Simulation summary

tetragonal NbMnN (I41md, tetragonal) by PBE -> volume 12 Å³ per atom
tetragonal RuCoSi2 (P4/mmm, tetragonal) by MACE-MPA-0 (machine-learned potential) -> energy of formation -0.5 eV per atom
Ga3Al2P5 (Cm), (010) surface, 3.8 Å film by LDA -> electron affinity 4.0 eV
R8 Ge(10-10) (R-3, rhombohedral), H-capped slab of thickness 6.4 Å by RPBE -> electron affinity 3.6 eV